Calculated properties

1. ScAgCu4 (F-43m): PET-OMat-S (machine-learned potential) compression modulus 108 GPa
2. Ag5Cu2 (I4/mmm): r2SCAN compression modulus 114 GPa
3. Nb2WGe2 (P4/mbm): PBEsol compression modulus 210 GPa
4. ZrSn2S4Se2 (C2/m): PET-MAD-S 1.6+D3(BJ) (machine-learned potential) compression modulus 36 GPa
5. Ti2Co3Ag2 (R3m): EAM (force field) compression modulus 138 GPa
6. NiPt2Cu3 (Pmmm): EAM (force field) compression modulus 165 GPa
7. Ta2IrO6 (P-3m1): SevenNet-l3i5 (machine-learned potential) compression modulus 195 GPa
8. TiGaH6 (R-3m): HSE06 compression modulus 113 GPa
9. Gd2Zn2In (P4/mbm): r2SCAN compression modulus 66 GPa
10. Ta4Mo2C3 (P3m1): PET-OMat-S (machine-learned potential) compression modulus 246 GPa
11. Cu2Ge (Fm-3m): SevenNet-0 (machine-learned potential) compression modulus 103 GPa
12. Rh5Sn3 (Cmmm): PET-MAD-S 1.6 (machine-learned potential) compression modulus 162 GPa
13. La6C2SnSb (Fm-3m): HSE03 compression modulus 67 GPa
14. Sc5Ga4 (C2/m): PBEsol compression modulus 78 GPa
15. CaBePH (P3m1): HSE06 compression modulus 74 GPa
16. LiLuPdGe (F-43m): PBEsol compression modulus 103 GPa
17. HfZrAl (P63/mmc): vdW-DF compression modulus 105 GPa
18. W9Cu (Cmmm): PET-OMat-S (machine-learned potential) compression modulus 268 GPa
19. MnPtCu2 (P4/mmm): PET-OMat-S (machine-learned potential) compression modulus 152 GPa
20. Pd5Sn (Pmmn), in the unit cell of Pd5Al: r2SCAN compression modulus 243 GPa
21. Cs2AgAuS2 (P-6m2): LDA+SOC compression modulus 46 GPa
22. CaMgZnSi2 (I-4m2), in the unit cell of CaAgZnSi2: HISS compression modulus 82 GPa
23. RbAuC2 (P4/mmm): SOGGA11 (remark: doubtful: it relaxed to a cell whose proportions differ from the given one's by over 8%) compression modulus 25 GPa
24. Cs2InCl5 (P4/mmm): PBEsol compression modulus 12 GPa
25. C6H6N2O2Se (P-1): rVV10 compression modulus 15 GPa
26. LiCa2CuO4 (P4/mmm): N12 compression modulus 112 GPa
27. RbVN2 (Fd-3m), in the unit cell of CsVN2: PBEsol compression modulus 101 GPa
28. ZnPtSn (F-43m): HSE06 compression modulus 118 GPa
29. Co2Cu3 (R-3m): r2SCAN compression modulus 182 GPa
30. Fe7Co5MnNi (P4mm): PET-OMat-S (machine-learned potential) compression modulus 177 GPa
31. BiInS3 (R3m): PET-OMat-S+D3(BJ) (machine-learned potential) compression modulus 40 GPa
32. Hf6ZnBi2 (P-62m): SevenNet-0 (machine-learned potential) compression modulus 99 GPa